First-principles data

r²SCAN run on Pd9Cu2Te (No. 123) finished: number of electrons in occupied 5p states per Te atom = 3.8, E_F-referenced center of mass of the occupied Te 5p partial DOS = -5.48 eV
r2SCAN+rVV10 run on Ba2AsI (No. 166) finished: number of electrons in occupied 5p states per I atom = 5.7, normalized first moment of the occupied I 5p projected density of states about the VBM = -3.53 eV
r2SCAN+rVV10 run on RbHfSe2F (No. 11) finished: number of electrons in occupied 4p states per Rb atom = 6.0, normalized first moment of the occupied Rb 4p projected density of states about the VBM = -10.18 eV, number of electrons in occupied 5d states per Hf atom = 2.2, normalized first moment of the occupied Hf 5d projected density of states about the VBM = -3.01 eV, number of electrons in occupied 4p states per Se atom = 4.8, normalized first moment of the occupied Se 4p projected density of states about the VBM = -1.80 eV
r²SCAN run on Ta6MoFe5 (Cmmm) finished: number of electrons in occupied 5d states per Ta atom = 4.0, E_F-referenced center of mass of the occupied Ta 5d partial DOS = -2.73 eV, number of electrons in occupied 4d states per Mo atom = 5.5, E_F-referenced center of mass of the occupied Mo 4d partial DOS = -2.52 eV, number of electrons in occupied 3d states per Fe atom = 6.8, E_F-referenced center of mass of the occupied Fe 3d partial DOS = -2.17 eV
r2SCAN+U run on CsFePdF6 (P312) finished: number of electrons in occupied 2p states per F atom = 5.7, normalized first moment of the occupied F 2p projected density of states about the VBM = -3.42 eV
r²SCAN run on Sr5C4S (No. 8) finished: number of electrons in occupied 2p states per C atom = 3.4, number of electrons in occupied 3p states per S atom = 5.4, E_F-referenced center of mass of the occupied S 3p partial DOS = -3.95 eV
r²SCAN run on LiLaPdSn (No. 216) finished: number of electrons in occupied 5s states per Sn atom = 1.4, normalized first moment of the occupied Sn 5s projected density of states about the VBM = -7.34 eV, number of electrons in occupied 5p states per Sn atom = 3.2, normalized first moment of the occupied Sn 5p projected density of states about the VBM = -2.03 eV
r²SCAN run on GdIrCu (No. 74) finished: number of electrons in occupied 3d states per Cu atom = 9.7, E_F-referenced center of mass of the occupied Cu 3d partial DOS = -3.22 eV
r²SCAN run on Sc3Nb3Ru10B4 (No. 38) finished: number of electrons in occupied 2p states per B atom = 2.4, E_F-referenced center of mass of the occupied B 2p partial DOS = -4.00 eV
r2SCAN+rVV10 run on Cs4HBr2F (No. 10) finished: number of electrons in occupied 2p states per F atom = 5.9, normalized first moment of the occupied F 2p projected density of states about the VBM = -2.82 eV
r²SCAN run on SrNi4SbAs2 (P4/mmm) finished: number of electrons in occupied 3d states per Ni atom = 8.9, E_F-referenced center of mass of the occupied Ni 3d partial DOS = -2.03 eV, number of electrons in occupied 5s states per Sb atom = 1.6, E_F-referenced center of mass of the occupied Sb 5s partial DOS = -10.52 eV, number of electrons in occupied 5p states per Sb atom = 3.7, E_F-referenced center of mass of the occupied Sb 5p partial DOS = -4.44 eV
r²SCAN run on Hf4Nb2Ga3C3 (No. 15) finished: number of electrons in occupied 4p states per Ga atom = 2.2, E_F-referenced center of mass of the occupied Ga 4p partial DOS = -2.56 eV, number of electrons in occupied 2p states per C atom = 3.2, E_F-referenced center of mass of the occupied C 2p partial DOS = -3.95 eV
r²SCAN run on NiAu14In (Amm2) finished: number of electrons in occupied 3d states per Ni atom = 8.9, E_F-referenced center of mass of the occupied Ni 3d partial DOS = -1.00 eV, number of electrons in occupied 5d states per Au atom = 9.8, E_F-referenced center of mass of the occupied Au 5d partial DOS = -4.45 eV, number of electrons in occupied 5s states per In atom = 1.3, E_F-referenced center of mass of the occupied In 5s partial DOS = -6.38 eV
r²SCAN run on La4NbN5 (No. 79) finished: number of electrons in occupied 5d states per La atom = 1.6, E_F-referenced center of mass of the occupied La 5d partial DOS = -2.99 eV, number of electrons in occupied 4f states per La atom = 0.2, E_F-referenced center of mass of the occupied La 4f partial DOS = -2.72 eV, number of electrons in occupied 4d states per Nb atom = 3.0, E_F-referenced center of mass of the occupied Nb 4d partial DOS = -4.29 eV
r²SCAN run on Na2CuRhCl6 (No. 146) finished: number of electrons in occupied 3d states per Cu atom = 9.7, normalized first moment of the occupied Cu 3d projected density of states about the VBM = -0.88 eV, number of electrons in occupied 4d states per Rh atom = 7.7, normalized first moment of the occupied Rh 4d projected density of states about the VBM = -2.25 eV, number of electrons in occupied 3p states per Cl atom = 5.5, normalized first moment of the occupied Cl 3p projected density of states about the VBM = -3.31 eV
r²SCAN run on Mo4Cr2Al3C3 (No. 15) finished: number of electrons in occupied 2p states per C atom = 3.1, E_F-referenced center of mass of the occupied C 2p partial DOS = -5.35 eV
r²SCAN run on lanthanum heptatantalate (No. 188) finished: number of electrons in occupied 5d states per La atom = 1.0, normalized first moment of the occupied La 5d projected density of states about the VBM = -2.83 eV, number of electrons in occupied 4f states per La atom = 0.2, normalized first moment of the occupied La 4f projected density of states about the VBM = -1.74 eV, number of electrons in occupied 5d states per Ta atom = 2.3, normalized first moment of the occupied Ta 5d projected density of states about the VBM = -3.75 eV
r²SCAN run on CaLa2Cu (No. 63) finished: number of electrons in occupied 5d states per La atom = 2.6, E_F-referenced center of mass of the occupied La 5d partial DOS = -1.20 eV, number of electrons in occupied 4f states per La atom = 0.1, E_F-referenced center of mass of the occupied La 4f partial DOS = -1.15 eV, number of electrons in occupied 3d states per Cu atom = 9.7, E_F-referenced center of mass of the occupied Cu 3d partial DOS = -3.27 eV
r2SCAN+rVV10 run on Bi2MgSe4 (No. 227) finished: number of electrons in occupied 6s states per Bi atom = 2.0, normalized first moment of the occupied Bi 6s projected density of states about the VBM = -9.97 eV, number of electrons in occupied 6p states per Bi atom = 2.2, number of electrons in occupied 4p states per Se atom = 4.8, normalized first moment of the occupied Se 4p projected density of states about the VBM = -2.07 eV
r²SCAN run on sternbergite (AgFe2S3) (No. 64) finished: number of electrons in occupied 4d states per Ag atom = 9.8, normalized first moment of the occupied Ag 4d projected density of states about the VBM = -3.32 eV, number of electrons in occupied 3d states per Fe atom = 6.3, normalized first moment of the occupied Fe 3d projected density of states about the VBM = -3.28 eV, number of electrons in occupied 3p states per S atom = 4.9, normalized first moment of the occupied S 3p projected density of states about the VBM = -3.37 eV
r²SCAN run on Sc6CAs2 (P21/c) finished: number of electrons in occupied 3d states per Sc atom = 1.9, E_F-referenced center of mass of the occupied Sc 3d partial DOS = -1.86 eV, number of electrons in occupied 2p states per C atom = 3.5, E_F-referenced center of mass of the occupied C 2p partial DOS = -2.73 eV, number of electrons in occupied 4s states per As atom = 1.6, E_F-referenced center of mass of the occupied As 4s partial DOS = -11.70 eV
r²SCAN run on Y6RuAg5 (No. 65) finished: number of electrons in occupied 4d states per Y atom = 2.1, E_F-referenced center of mass of the occupied Y 4d partial DOS = -1.89 eV, number of electrons in occupied 4d states per Ru atom = 7.5, E_F-referenced center of mass of the occupied Ru 4d partial DOS = -1.73 eV, number of electrons in occupied 4d states per Ag atom = 9.7, E_F-referenced center of mass of the occupied Ag 4d partial DOS = -5.25 eV
r²SCAN run on Rh2ZnB (No. 160) finished: number of electrons in occupied 4d states per Rh atom = 8.4, E_F-referenced center of mass of the occupied Rh 4d partial DOS = -2.91 eV, number of electrons in occupied 3d states per Zn atom = 10, E_F-referenced center of mass of the occupied Zn 3d partial DOS = -7.16 eV, number of electrons in occupied 2p states per B atom = 2.2, E_F-referenced center of mass of the occupied B 2p partial DOS = -4.93 eV
r²SCAN run on Sr2ScTeO6 (No. 148) finished: number of electrons in occupied 2p states per O atom = 5.0, E_F-referenced center of mass of the occupied O 2p partial DOS = -4.73 eV